Formula  Space group  System  Functional  Remark  Result
osmium  P6_3/mmc  vacancy-trapped carbon, C coordinated by 5 Os, vacancy formation energy included, C referenced to diamond  PBEsol on rescaled r2SCAN geometries  not checked against measurements  heat of solution without zero-point correction 4.80 eV
periodic (100) heterostructure of rutile-structured TiO2 and HfO2  -  repeated bilayer of 7 and 1 cation planes, free of stress, P2/m structure, ideal rutile basis, constant-strain monodomain values at 0 K  r2SCAN+rVV10 with PBEsol's Born charges and ε∞  this method missed its lab check; the rutile cell can't hold a distortion that may lower it; functionals disagree on whether it's polar; undoped rutile TiO2 comes out much too soft  effective dielectric permittivity across the layers for a field swing of ±1 MV/cm 132; out-of-plane polarisation induced by a field of 1 MV/cm 11.58 μC cm⁻²; energy stored per unit volume at 1 MV/cm along the layer normal 5.58 J/cm³
amorphous In-Ga-Zn oxide (In:Ga:Zn = 4:1:1)  -  In atom (bonded to 5 O; 2.65 Å from the defect) at an O vacancy (charge 0; the missing O was bonded to 4 In; nearest metals In at 2.0 Å, In at 2.1 Å, In at 2.5 Å, In at 2.7 Å and Ga at 3.4 Å)  r²SCAN  such values missed their lab check, which had only other elements; a learned potential made the glass  ¹¹⁵In quadrupole coupling C_Q (eQV_zz/h) -202 MHz; electric field gradient asymmetry parameter 0.75
tungsten monocarbide  P-6m2  He bound to the W vacancy, He coordinated by 6 C and 8 W  r2SCAN+rVV10 on rescaled r2SCAN geometries  not checked against measurements  binding energy Eb between the vacancy and the He interstitial (zero-point vibrations omitted, positive if binding is favourable) 3.91 eV; trapping energy of interstitial helium at the vacancy (positive if trapping is favourable, including r2SCAN zero-point energy) 3.94 eV
w-aluminium nitride  -  complex of a Ca dopant on an Al site and a Hf dopant on an Al site, charge 0, atom: Hf with 5 N at 1.98 to 2.84 Å, part of the defect  r2SCAN ΔSCF  such values missed their lab check, which had only other elements; the frozen core may make Hf's shifts 10 to 20% too large  Hf 4f XPS chemical shift vs. Hf on the Al site (q = +1) -0.77 eV; Hf 4f BE shift due to initial-state effects, relative to the Hf-on-Al defect at q = +1 -0.75 eV; final-state contribution to the Hf 4f core-level shift relative to Hf on the Al site in charge state +1 -0.02 eV
hydroxylated (0001) surface of wurtzite ZnO with 5.6 bridging OH groups per nm²  -  surface Zn atom (bonded to 3 O, and to Cl of the adsorbate; 1.3 Å below the adsorbate-free surface's top heavy atom; one of 2 alike) beside reacted AlCl3 (split into AlCl2 (on O and Zn) and Cl (on Zn)), adsorption density 0.92 nm⁻²  PBEsol ΔSCF on r2SCAN+rVV10 geometries  its lab check passed, but had no case like this; the slab has an unscreened polarization field; the slab's own field lowers the top's lines by roughly 0.2 eV against the substrate's; its calibration, in a metal, may not carry over; other products may be lower  Zn 2p3/2 core ionization energy (relative to the vacuum level of the surface with no adsorbate, calibrated using one experimental peak) 1024.46 eV
amorphous ternary oxide containing indium and zinc in a mole ratio of 2 to 1  -  O atom (bonded to 3 In; to 3 In and 1 Zn without the defect; 1.87 Å from the defect) at an O vacancy (charge +2; the missing O was bonded to 3 In; nearest metals In at 2.1 Å, In at 2.5 Å, In at 2.8 Å, Zn at 3.0 Å and Zn at 3.3 Å)  HSE06 on r2SCAN geometries  such values missed their lab check; a learned potential made the glass; includes a lasting rearrangement of the glass; the sign means little, as η is near 1  ¹⁷O quadrupole coupling constant (C_Q) -3.65 MHz
a regular Si-O bond near the interface of SiO2 on the polar faces of 4H-SiC (model 4)  -  1.4 Å into the amorphous SiO2 from interface 1, the Si face, (0001), of 4H-SiC against SiO2, total charge 0, reaction: Si-O + H2O → Si-OH + H-O  HISS + transition-state theory with a kT/h prefactor  one path at one site in one model; not checked against measurements  log10(kf/s⁻¹) with zero-point energy correction at 125 °C -5.7; log10(kf/s⁻¹) with zero-point energy correction at 400 °C 2.1; zero-point-corrected log10 of the reverse reaction rate in s⁻¹ at 125 °C 5.2; zero-point-corrected log10 of the reverse reaction rate in s⁻¹ at 400 °C 8.6
gaseous C2H3  -  name: vinyl radical  binary-encounter-Bethe (BEB) theory on Hartree-Fock orbitals with an ωB97M-V threshold  not checked against measurements  electron-impact ionisation rate coefficient for Maxwellian electrons at kT = 2 eV 1.5e-16 m³/s; electron-impact ionisation rate coefficient for Maxwellian electrons at kT = 3 eV 1.1e-15 m³/s; electron-impact ionisation rate coefficient for Maxwellian electrons at kT = 5 eV 7e-15 m³/s
layered hexagonal (held flat) Al0.67Sc0.33N with P on 4.17% of the anion sites  -  stress-free, one quasi-random Al32Sc16P2N46 cell  r2SCAN+rVV10  not checked against measurements  relative energy with respect to the wurtzite phase 148.7 meV per formula unit
Si3Ge (P-4m2) doped with vanadium to 7.5×10²⁰ cm⁻³ (6.25% of the germanium sites)  -  atomically ordered alloy, neutral dopants on a regular lattice, r2SCAN cell of the dopant-free crystal, SOC off  r²SCAN  not checked against measurements  doping-induced valence band edge shift (aligned at the host cores) -0.180 eV; unfolded weight at the valence band edge Ev 78 %; V character of the VBM 14 %; energy of the minority-spin valence band edge relative to the majority-spin edge 0.109 eV
the sublimation 1/2 Cu2(C6H6F9O3P)4(O2CCF3)2(s) → CuC14F21H12O8P2(g) (C6H6F9O3P has SMILES FC(F)(F)COP(OCC(F)(F)F)OCC(F)(F)F)  -  molecular crystal, space group P21/c, 2 formula units per primitive cell, an ordered model of a disordered crystal  rev-vdW-DF2  this method missed its lab check on differences between like compounds  ZPE(gas) − ZPE(crystal) -4.4 kJ/mol
near-interface Si DB (back bonds to 2 Si + 1 O) in HfO2/SiO2/Si(001) model 2  -  0.5 Å into the Si from interface 1, the upper (001) face of Si against SiO2, total charge 0, reaction: Si• + HF → Si-F + H  r²SCAN  one path at one site in one model; the released atom ends up bonded, not free; not checked against measurements  apparent reaction barrier measured from the isolated neutral dangling bond and gaseous HF 0.61 eV; final-state energy on the reaction path, measured from the unreacted neutral dangling bond and isolated HF -2.42 eV
amorphous ternary oxide containing indium and zinc in a mole ratio of 1 to 2  -  O atom (bonded to 1 In and 3 Zn; 3.23 Å from the defect) at interstitial H (charge +1; as a hydroxyl; nearest metals Zn at 2.3 Å, Zn at 2.5 Å, In at 2.7 Å, In at 2.7 Å and In at 2.7 Å)  r²SCAN  not checked against measurements; a learned potential made the glass; without the cell's charged background, about 0.2 eV higher per unit of positive charge; with the core hole its sign may differ  initial-state O 1s core-level binding energy shift relative to the O average in the defect-free film -0.12 eV; initial-state oxygen 1s core-electron binding energy minus that of the same atom without the defect 0.39 eV
gaseous GeH3F  -  name: fluorogermane  G0W0@ωB97X-D3(BJ)//ωB97X-D3(BJ)  not checked against measurements  binding energy of occupied level 4 counted down from the HOMO, degenerate levels counted once 35.8 eV
zinc blende ZnO with Li on 16.7% of the cation sites and Al on 16.7% of the cation sites  -  stress-free, one quasi-random Zn32Li8Al8O48 cell  r2SCAN+rVV10  not checked against measurements  a 4.465 Å
sixfold-coordinated site on the α-AlF3 (01-12) surface  -  reaction Al* + 3 F* + C2H6(g) → Al vacancy + AlF2(C2H5)(g) + HF(g) at a top Al atom (originally bonded to 6 F), lateral cell area of 1.92 nm²  HSE06-D3(BJ)//r2SCAN+rVV10  r2SCAN+rVV10 missed its lab check on which materials etch  overall reaction energy per atom removed 7.03 eV
rearranged form of bare β-Si3N4(0001), after replacing 2 N by 3 O at 2.7 places per nm²  -  reaction 2 N(surface) + 3 H2O(g) → 3 O(surface) + 2 NH3(g), 1.50 nm² cell  HSE06//r2SCAN+rVV10  not checked against measurements; a rebuilt layer, which a real surface needn't reach; its edge-sharing tetrahedra may be unusually reactive  mean reaction energy between 2.0 nm⁻² and this coverage -5.26 eV
4H-SiC  P63mc  Mo on Si's site, 4H polytype, charge 0, spin 1, on the quasi-cubic site of Si, about C3v symmetry, nucleus: C with 3 Si at 1.87 Å and 1 Mo at 2.07 Å, 2.07 Å from the atom with the most spin  HSE06  -  carbon-13 contact hyperfine coupling -14.3 MHz; b(¹³C) (where A∥ = a + 2b) -0.30 MHz; net unpaired spin inside the atomic Voronoi polyhedron 0.037 electrons; site-projected net spin of s character (PAW sphere) -0.004 electrons; p contribution to the site's PAW-sphere spin magnetisation -0.011 electrons
amorphous TiSi with one Ti atom replaced by Ga  -  mean value over the sites sampled  r²SCAN  not checked against measurements; a learned potential made the glass; some hops end in hardly any well; some hops differ from the host atom's; only 2 sites gave a value; sites were chosen for an easy hop of the host's atom  difference in vacancy-mediated diffusion activation energy from Ti self-diffusion, taken as barrier difference less vacancy binding energy -0.46 eV
added sulfur atom in amorphous WSi2  -  in one cell, at the most stable site, with nearby atoms W 2.34, W 2.40, W 2.40, Si 2.41 Å away, without zero-point energy  r²SCAN  not checked against measurements; a most stable site has a host atom moved to another place, and a lower one may have been missed; a learned potential made the glass  energy change per atom on dissolving from triplet S2 gas into the most stable site -0.87 eV
tetragonal perovskite barium metatitanate  -  Y dopant on a Ti site, at the chemical-potential limit giving the lowest formation energy, Δμ(Y) = -8.18 eV, Δμ(Ti) = -8.88 eV (elemental references)  r2SCAN with HSE06 band edges  the perfect host is probably unstable at 0 K; not checked against measurements  ΔEf(q = +1) with the Fermi energy at the VBM 1.36 eV
Si vacancy near the interface of HfO2/SiO2 on Si0.75Ge0.25(001) strained in-plane to Si  -  d = 4.5 Å from interface 4 on the Si0.75Ge0.25 side, lower Si0.75Ge0.25 (001) face contacting SiO2, 1×Ge + 3×Si coordination  HSE06  one site in one model; this method missed its lab check  a_iso (29Si, atom with the most spin, q = +1) -290.5 MHz
an extra Y atom in hydrogenated amorphous carbon (a-C:H) with 36% H  -  charge +1, mean over cells' lowest sites  r²SCAN  the glass is a bond-switching model; an electronic state is unsure  net Bader charge of Y 1.96 e; net magnetic moment (spin) 0.0 μB